Simulation summary

RPBE gives the fcc Cu Σ5(310)[001] symmetric tilt grain boundary with substitutional Te (one Te atom per 0.20 nm² of boundary, pulled along its normal at 0 K with the lateral lattice held, 40-site bicrystal 3.6 Å across at its narrowest with boundaries 12 Å apart) (remark: not checked against measurements) a change in the ideal tensile strength from the clean boundary's of -28.5 %.